Q: What does DFT (r2SCAN) give for interstitial nitrogen at the coincidence interface joining Si-terminated CoSi2(111) and Ta-terminated WC-type TaN(0001) (one solute atom per 0.86 nm², matched at 7:12 surface cells, rotated by 10.9°, TaN strained by -2.2% and -2.2%) (remark: not checked against measurements; an idealized interface, with no sites tried inside the TaN; the conductor would break within itself first)?
A: The free-surface segregation energy from its most stable form, which pushes one Co off its site into an interstice, in bulk CoSi2 (negative if bound) (solute on the TaN fracture surface) is -4.02 eV.